First-principles data

Task: estimate the rVV10 result for HfSSe (space group P3m1, No. 156) (-0.8% biaxial strain in the (0001) plane).
Answer: lowest zone-centre optic mode frequency (negative when imaginary) 18.75 cm-1

Q: What does LDA give for Cu2Al3 (space group P-3m1)?
A: The lowest zone-centre optic mode frequency (negative when imaginary) is 125.0 cm-1.

Q: What does PBEsol give for ZnNiCoZr (space group F4̄3m, No. 216) (+0.5% uniaxial strain along [111])?
A: The lowest zone-centre optic mode frequency (negative when imaginary) is 156.1 cm-1.

Task: estimate the PBEsol result for Cu₂TaW (space group P6̄m2, No. 187).
Answer: lowest zone-centre optic mode frequency (negative when imaginary) 59.44 cm-1

Task: estimate the r2SCAN result for Sc3Zr2TiCo6 (space group Cmmm) (remark: doubtful).
Answer: lowest zone-centre optic mode frequency (negative when imaginary) 119.8 cm-1

Task: estimate the PBEsol result for Sc₂CuLiSe₄ (space group I4̄2m, No. 121) (+1.8% shear strain between [100] and [001]).
Answer: lowest zone-centre optic mode frequency (negative when imaginary) 50.24 cm-1, average ε_∞ 7.065 and zero-frequency electronic refractive index (directional average) 2.658

Task: estimate the SevenNet-0 (machine-learned potential) result for Ga₂Na₂SSe₃ (space group C2, No. 5).
Answer: lowest zone-centre optic mode frequency (negative when imaginary) 46.29 cm-1

Q: What does Stillinger-Weber (force field) give for Zn₆S₃Se₂Te (space group P3m1, No. 156) (+1.5% biaxial strain in the (0001) plane)?
A: The lowest zone-centre optic mode frequency (negative when imaginary) is 39.26 cm-1.

Task: estimate the HSE06 result for PdPtCa₂ (space group P4/mmm, No. 123).
Answer: lowest zone-centre optic mode frequency (negative when imaginary) 67.54 cm-1

Q: What does PBEsol give for AlAs (space group P42/mnm) (-3.6% uniaxial strain along [110])?
A: The lowest zone-centre optic mode frequency (negative when imaginary) is 15.83 cm-1, the κ_l,avg (300 K) is 18.80 W/m-K, the lattice thermal conductivity perpendicular to the c axis at 300 K is 15.69 W/m-K, the phonon thermal conductivity along the c-axis at 300 K is 25.02 W/m-K and the isotropic average of the lattice thermal conductivity tensor at 300 K in the absence of isotopic disorder is 18.80 W/m-K.
In experiments on unstrained AlAs (F-43m), the thermal conductivity is 0.91 W/(cm K), or 91 W/(m K). In experiments on unstrained AlAs (sphalerite, F-43m), the thermal conductivity is 84 W/(m K) (300 K). In experiments on unstrained AlAs (zincblende, F-43m), the thermal conductivity is 0.91 W/(cm K) (300 K).

Q: What does HSE12 give for ZnTi₂Ge (space group I4/mmm, No. 139)?
A: The lowest zone-centre optic mode frequency (negative when imaginary) is 180.2 cm-1.